According to HSE06 hybrid DFT, a Lu-on-Hf substitution neighboring a Ti-on-Hf substitution in monoclinic HfO2 in P21/c (charge 0, spin 1/2, about C1 symmetry, nucleus: Lu with 7 O at 2.14 to 2.33 Å, part of the defect, 3.91 Å from the atom with the most spin) (remark: the isotropic part lacks core polarization) has a principal ¹⁷⁵Lu hyperfine value (smallest in size) of -3.34 MHz, a principal ¹⁷⁵Lu hyperfine value (middle in size) of -3.85 MHz and a principal ¹⁷⁵Lu hyperfine value (largest in size) of -3.87 MHz.